Calculated properties

crystal  system  theory  result
exit-channel complex of the gas-phase GeCl3CH2CH3 + Zn(C2H5)2 → GeCl2(CH2CH3)2 + Zn(C2H5)Cl ligand exchange  singlet spin state  ωB97X-D3(BJ)  r(Ge–Cl) of the scissile bond 3.93 Å; Mayer bond order (MBO) of the Ge–Cl bond cleaved during the reaction 0.00; r(Zn–C) of the scissile bond 4.39 Å; Mayer bond order (MBO) of the Zn–C bond cleaved during the reaction 0.00; germanium–carbon distance for the bond that the reaction forms 1.93 Å; Ge-C Mayer bond order (bond formed by the reaction) 1.08
intermediate formed when RhCl(CO)2 undergoes gas-phase ligand exchange with GeH4 to yield RhH(CO)2 and GeH3Cl  on the singlet surface, with no reacting bonds present except the existing Rh–Cl and the new Rh–H  ωB97X-D3(BJ)  germanium–chlorine distance for the bond that the reaction forms 4.48 Å; Ge-Cl Mayer bond order (bond formed by the reaction) 0.04